When the (100) surface of KAgSe (P4/nmm) (17.8 Å film) is calculated with TM (remark: doubtful: it includes the strain energy of another functional's geometry), the E_surf is 0.45 J/m2. When a free-standing 2D crystal of α-ClNZr (Pmmn, no. 59) (1 layer) is calculated with r²SCAN+D3(BJ), the ionisation energy is 6.76 eV. When Ba2Bi2Mg (Cmc21, no. 36) is calculated with DFT-PBEsol, the formation energy is -0.85 eV per atom. We ran r²SCAN+SOC on the Cu5Sn(100) surface (Cmmm, no. 65) (7.6 Å film) and found that its calculated band gap is 0.00 eV. As measured, bulk Cu5Sn (phase not stated) has a band gap of 0 eV (metallic, no gap). We ran hybrid DFT (HSE06) on Hf5Ru6Sn (Immm, no. 71) and found that its near-Fermi-level density of states (DOS, window half-width ≈ 0.4 eV) is 0.062 states/eV per atom. We ran PBE0 on Ba4H4SeTe (Cmmm, no. 65) and found that its calculated band gap is 3.36 eV. We ran DFT-PBEsol on Cu2HfS3 (P21/m, no. 11) and found that its V/N is 18.4 A^3/atom. We ran hybrid DFT (HSE06) on the PdSe2Zr6(10-10) surface (P-62m, no. 189) (12.9 Å film) and found that its workfunction is 3.67 eV. When the CuPS(010) surface (Pnma, no. 62) (3.5 Å film) is calculated with HSE03 (remark: doubtful: this k-mesh is coarse for a metal), the ionisation energy is 5.62 eV. When the (10-10) surface of TaAgS2 (P63/mmc) (14.2 Å film) is calculated with DFT-PBEsol, the E_surf is 1.12 J/m2. When NbRh8 (I4/mmm) is calculated with MACE-MPA-0 (machine-learned potential), the VRH shear modulus G is 128.7 GPa, the Young's modulus (Voigt–Reuss–Hill average) is 332.8 GPa, the elastic tensor component C11 is 460.6 GPa, the elastic tensor component C12 is 130.4 GPa, the elastic tensor component C13 is 210.0 GPa and the elastic tensor component C33 is 386.9 GPa. When a neutral Al vacancy (V_{Al}) (next to 2 As and 2 Sb) in ordered In0.25Al0.75As0.75Sb0.25 (Amm2, no. 38) (32-atom cell, from the pure elements) is calculated with hybrid DFT (HSE06) (remark: doubtful: it includes the strain energy of another functional's geometry), the defect formation enthalpy ΔHf is 3.70 eV.